the reaction Al(C2H5)2* + CuI* → Al(C2H5)2I* + Cu* on Al/Cu-terminated η2-CuAl(001) (axes b < c < a) by r2SCAN+rVV10//rev-vdW-DF2 (remark: the same calculation in rev-vdW-DF2 missed its lab check) → activation energy relative to the separately adsorbed reactants 0.88 eV
gas-phase proton-transfer reaction VOCl<sub>3</sub> + HI → VOCl<sub>2</sub>I + HCl by ωB97M-V//ωB97X-D3(BJ) (remark: this method missed its lab check on transition metals' reaction enthalpies) → ΔH of reaction at 298 K 4.7 kJ mol⁻¹, molar Gibbs energy change on reaction at 100 °C and a pressure of 1 bar 1.9 kJ mol⁻¹, molar Gibbs energy change on reaction at 200 °C and a pressure of 1 bar 1.3 kJ mol⁻¹, molar Gibbs energy change on reaction at 300 °C and a pressure of 1 bar 0.8 kJ mol⁻¹, molar Gibbs energy change on reaction at 400 °C and a pressure of 1 bar 0.2 kJ mol⁻¹
(Li, Ta)-codoped w-AlN with Li on 8.33% and Ta on 8.33% of cation sites, stress-free, one quasi-random Al40Li4Ta4N48 cell, lowest unconstrained path found for polarization reversal in 48 formula units by r2SCAN+rVV10 (remark: not checked against measurements) → ferroelectric switching barrier 57.8 meV per formula unit
reaction Pt(acac)2(g) + 2 BH3(g) → Pt(s) + 2 BH2OC(CH3)(CHC(CH3)(O))(g) + H2(g), acac: acetylacetonate by rev-vdW-DF2 (remark: this method missed its lab check, putting depositions too far uphill) → reaction energy (electronic) -5.14 eV, Gibbs free energy change at 200 °C for gaseous reactants and products each at 1 bar -4.99 eV, Gibbs free energy change at 300 °C for gaseous reactants and products each at 1 bar -4.97 eV, Gibbs free energy change at 400 °C for gaseous reactants and products each at 1 bar -4.95 eV
γ-InSe (R3m) with Zn on 3.12% of the In sites (5.3×10²⁰ cm⁻³), bulk layered crystal, periodic array of neutral dopants, site beside 3 Se and 1 In (in its layer's lower half, along z), at the undoped r2SCAN+rVV10 lattice, site symmetry 3m, no spin-orbit coupling by TASK on r2SCAN+rVV10 geometries (remark: not checked against measurements; another form is close in energy, and other methods may prefer it) → Ω<sub>cell</sub> × rms hole–dopant matrix element M<sub>kk</sub>′ for k and k′ 0.52 Å⁻¹ apart at 0.36 eV from the band edge 170 eV Å³
layered hexagonal (held flat) AlN with Mg on 25% of the cation sites and Zr on 25% of the cation sites, with the dopants filling adjacent basal planes in turn, stress-free, Al24Mg12Zr12N48 cell by r2SCAN (remark: not checked against measurements) → lattice parameter a 3.556 Å, unit-cell edge c 4.272 Å
H_i in a-In-Al-Zn-O (In:Al:Zn = 3:1:2), 154-atom sample no. 1, Fermi level at the conduction band minimum, against ½H2 by r2SCAN (remark: a learned potential made the glass; the activation energy is too high, to judge by measurements on In-Ga-Zn oxides) → E<sub>f</sub> + E<sub>m</sub> (lowest formation energy, long-range migration barrier), q = +1 0.13 eV
β-Si3N4(0001) with 6.0 NH2 and 6.0 NH per nm², reaction Al-N-H* + SiH2Cl2 → Al-N-SiH2Cl* + HCl (next cycle's ligand exchange; following N-H* + AlMe3 → N-AlMe2* + CH4 and then N-AlMe2* + NH3 → N-AlMe(NH2)* + CH4 and then N-AlMe(NH2)* + NH3 → N-Al(NH2)2* + CH4; the grafted Al is bonded to one N and two NH2 of the surface), 1.50 nm² cell by r2SCAN+rVV10 → E<sub>HOMO</sub> (slab, vs. vacuum, after reaction, any gas product removed) -4.98 eV, lowest unoccupied eigenvalue of the final-state slab (E<sub>vac</sub> = 0, any gas-phase product removed) -1.13 eV, post-step minus pre-step surface dipole moment per cell (outward positive, any released gas excluded) -0.45 e Å
gas-phase reaction of Co(CH<sub>2</sub>CHCH<sub>2</sub>)(CO)<sub>3</sub> with HN(CH<sub>3</sub>)<sub>2</sub> to form Co(N(CH<sub>3</sub>)<sub>2</sub>)(CO)<sub>3</sub> by proton transfer and CH<sub>3</sub>CHCH<sub>2</sub> elimination by PW6B95-D3(BJ)//ωB97X-D3(BJ) (remark: the same calculation in ωB97M-V missed its lab check on activation energies) → Δ‡H at 298 K (singlet PES, referenced to separated reactants) 100.6 kJ mol⁻¹
monoclinic hafnium oxide (#14), complex of substitutional W on the Hf site and substitutional Sr on the Hf site, charge -2, spin 1, about C1 symmetry by DD-PBE0 on HSE06 geometries → net unpaired spin on all hafnium atoms combined 0.08 electrons, net unpaired spin on all oxygen atoms combined 0.45 electrons, net unpaired spin on all strontium atoms combined 0.00 electrons, net unpaired spin on all tungsten atoms combined 1.47 electrons
bare rutile TiO2(110), ordered monolayer of the carboxylic acid C11H5F17O2 (R-COOH → RCOO* + H*, R = 1H,1H,2H,2H-perfluorodecyl, H* on a surface anion), 2.61 molecules per nm², 1 per cell by rev-vdW-DF2 (remark: sensitive to the slab's thickness) → number of tail bonds in the gauche conformation 0 per cell, average number of bonds formed with the substrate 2 per molecule, mean molecule–substrate oxygen–titanium bond distance 2.08 Å
one adsorbed H atom on an Zn(0001) substrate by RPBE (remark: not checked against measurements) → E<sub>ads</sub> (vs. isolated atom, negative = bound) -1.697 eV
CaF<sub>2</sub> (calcium fluoride) (#225), interstitial Cl atom by DD-RSH-CAM (remark: a lower state may be missing; the guest may have taken a host atom's site; the carriers may be the host's own; a charge may not be stable; the host's gap may be too wide; this method missed its lab check) → E(1+/3+) - E<sub>VBM</sub> 3.38 eV, E<sub>CBM</sub> - E(1+/3+) 9.96 eV
RuSi (ruthenium monosilicide) (#221), in compression along [111], other stresses relaxed by r2SCAN (remark: past the first instability in r2SCAN) → stored elastic energy at 12% strain in compression 272.0 meV atom⁻¹, stored elastic energy at 14% strain in compression 421.9 meV atom⁻¹, stored elastic energy at 16% strain in compression 623.0 meV atom⁻¹, stored elastic energy at 18% strain in compression 884.9 meV atom⁻¹, stored elastic energy at 20% strain in compression 1218.3 meV atom⁻¹, stored elastic energy at 22% strain in compression 1632.9 meV atom⁻¹
TaI<sub>5</sub> adsorbed on Si-terminated TaSi<sub>2</sub>(10-12) precovered with 6.5 I per nm², 1.53 nm² cell by rev-vdW-DF2 (remark: this method missed its lab check on clean surfaces; the surface itself rearranges; an adsorbed state may be short-lived; it may split as it lands; the search may have missed a lower arrangement of the layer) → adsorption energy E<sub>ads</sub> (negative = bound) -0.71 eV
substitutional H on one Sc site 4.8 Å below the Sc-terminated ScSi(010) surface, axes c < a < b, H sits at the side of the vacancy, whose formation is included by BEEF-vdW on rescaled rev-vdW-DF2 geometries (remark: the same calculation in rev-vdW-DF2 missed its lab check on pure metals) → E<sub>sub</sub>(H_Sc), references ½ H<sub>2</sub> gas and solid Sc 3.19 eV
TaC (tantalum carbide) (#225), freestanding NW (wire axis ∥ [110], D = 0.79 nm), 14 atoms per repeat, as Ta7C7 by PBEsol on rescaled r2SCAN geometries (remark: not checked against measurements) → energy per atom relative to the bulk crystal at 0 K 1.256 eV per atom, energy relative to bulk, normalised to the nominal surface area (T = 0 K) 3.62 J m-2
polar orthorhombic (Pca21) Hf<sub>0.5</sub>Zr<sub>0.5</sub>O<sub>2</sub> with Ga on 12.5% of the cation sites and compensating vacancies on 3.12% of the O sites, (111) film at +2% biaxial strain, one quasi-random Hf14Zr14Ga4O62 cell, uniform polarization reversal with oxygen crossing the cation planes, through Pbcm by r2SCAN+rVV10 (remark: the polar phase is strongly distorted; includes an atom's hop to another site) → cell volume per cation at the saddle point 33.38 Å^3, calculated E<sub>gap</sub> (at the transition state) 4.06 eV
clean β-Ga<sub>2</sub>O<sub>3</sub>(010) slab, ordered monolayer of the alcohol C12H26O (R-OH → RO* + H*, R = dodecyl, H* on a surface anion), 4.37 molecules per nm², 3 per cell by r2SCAN+rVV10 on rev-vdW-DF2 geometries (remark: this kind of calculation missed its lab check; such changes were mostly too negative) → work function shift ΔΦ on coating (vacuum-level step, excluding band bending) -1.79 eV
the gas-phase ligand exchange Mo(CH3)Cl4 + Al(CH3)3 → Mo(CH3)2Cl3 + Al(CH3)2Cl by ωB97M-V//ωB97X-D3(BJ) (remark: not checked against measurements) → H(TS) − H(separated reactants) at 298 K, doublet path, step 2 of 2 -77.3 kJ mol⁻¹
hydroxylated h-La<sub>2</sub>O<sub>3</sub>(0001) with 10.0 OH nm⁻², surface O atom (bonded to 2 La, and to Al of the adsorbate; 0.1 Å below the adsorbate-free surface's top heavy atom; one of 2 alike) beside the adsorbed product of the step O-H* + O-AlMeCl* → (O)2AlCl* + CH4 (earlier: AlMe2Cl monomer binds at O-H and loses Me as CH4), coverage 0.83 per nm² by HSE06 ΔSCF on r2SCAN+rVV10 geometries (remark: its lab check passed, but had no case like this; one of several forms of this termination; the surface is metastable, as it has a lower form; the substrate's O line converged slowly; the product may have lower forms; a little less sure, as it converged slowly) → O 1s relative binding energy (substrate line set to zero) 0.43 eV
amorphous indium gallium zinc oxide with an atomic ratio of In:Ga:Zn = 1:4:1, O atom (bonded to 3 Ga at 1.85 to 1.98 Å), defect-free, quenched sample 3 by r2SCAN with semicore states (remark: such values missed their lab check; a learned potential made the glass) → NQCC C_Q for ¹⁷O 4.96 MHz
WO<sub>2</sub>Cl<sub>2</sub>* → WO<sub>2</sub>Cl* + Cl* on W-precovered, Si-terminated tetragonal WSi<sub>2</sub>(112) (18.5 W/nm²), 1.24 nm² cell by harmonic transition-state theory on RPBE//rev-vdW-DF2 (remark: the surface itself rearranges; an adsorbed state may be short-lived; it may split as it lands; the layer is metastable; may be too fast, as any rise to the separated fragments isn't counted) → log10 of the forward rate constant in s⁻¹ at 200 °C 10.9, log10 of the forward rate constant in s⁻¹ at 300 °C 11.2, log10 of the forward rate constant in s⁻¹ at 400 °C 11.5
amorphous indium-zinc oxide (1:5 In:Zn), Zn atom (bonded to 4 O at 1.90 to 2.11 Å), defect-free, quenched sample 3 by LAK on r2SCAN geometries (remark: such values missed their lab check; a learned potential made the glass) → ⁶⁷Zn quadrupole coupling C_Q (eQV_zz/h) -26.0 MHz